| Formula | System | Theory | Remark | Result |
|---|---|---|---|---|
| silicon-I | hydrogen–platinum complex (H_{i}–Pt_{Si}), charge -1, C1 but nearly Cs symmetry, local vibrational mode: the 2nd highest of 3, a bend or wag of H across its bond to Pt | HSE06 at r2SCAN's lattice | the ground state's spin is unsure | vibrational wavenumber in the harmonic approximation using a cell with 64 sites and a single k point 641 cm^-1 |
| low-cristobalite SiO2(101) (single-silanol coverage: 4.9 nm⁻²) | band of the bend of OH bonded to Hf and Si (mixed with the bend of OH bonded to Si; motion of the slab's own bonds; the higher in wavenumber of 2 such; 2 modes per cell) at the reacting site before the step Hf-O-H* + SiCl4 → Hf-O-SiCl3* + HCl (earlier: HfCl4 binds at O-H and loses Cl as HCl, then H2O replaces the grafted group's Cl with OH, releasing HCl (three times)), 1.6 nm² supercell | rev-vdW-DF2 | such values missed their lab check in r2SCAN+rVV10 | intensity-weighted mean harmonic frequency 980 cm^-1 |